Simulation summary

[DFT-r2SCAN] TiMo(010) slab (Pmmn, no. 59), 14.1-Å-thick slab: average distance from each atom to its closest neighbor = 2.619 Å, vertical distance between the film's topmost and bottommost nuclei = 12.57 Å, shortest interatomic distance d_min = 2.402 Å